When heavily beryllium-doped 3C-SiC (F-43m, doping concentration 1.5×10²¹ cm⁻³, 3.12% C-site substitution) (periodic array of neutral dopants, at the undoped r2SCAN lattice, site symmetry -42m, no spin-orbit coupling) is calculated with HSE06 on r²SCAN geometries (remark: not checked against measurements; another form is close in energy, and other methods may prefer it; the valence band edge is ill-defined), the calculated first moment of the majority-spin Be p-derived in-gap band, measured from the VBM is 0.17 eV, the calculated E − E_V at the bottom of the majority-spin Be p gap level is 0.17 eV, the calculated top of the majority-spin Be p impurity band in the band gap, measured from the valence band maximum is 0.17 eV, the electron filling of the majority-spin beryllium p level in the bandgap is 100 % and the localisation on Be of the majority-spin Be p defect level in the gap is 27 %.